{"formula": "SrPbTiSnO6", "sg": "P4/nmm", "xc": "DFT (PBE)", "density [g/cm³]": 7.016, "mean distance to the nearest neighbour [Å]": 2.152, "lattice constant a [Å]": 5.726, "lattice constant c [Å]": 8.047}